[RPBE] germanium dangling bond back-bonded to three germanium atoms near the interface of SiO₂ with Ge(001), 0.7 Å into the Ge from interface 1, total charge 0, reaction: Ge• + HCl → Ge-Cl + H (remark: one path at one site in one model; the released atom ends up bonded, not free; an end point may not be fully relaxed; the reactants have a lower arrangement; not checked against measurements): ΔE = E_final − E_initial = -0.47 eV
[HSE] a regular C-O bond near the interface of SiO2 on 4H-SiC(1-100), 0.4 Å into the amorphous SiO2 from interface 1, total charge 0, reaction: C-O + H2O → C-OH + H-O (remark: one path at one site in one model; may include a change elsewhere in the stack; the reactants have a lower arrangement; the products have a lower arrangement; not checked against measurements): ΔE = E_final − E_initial = 0.54 eV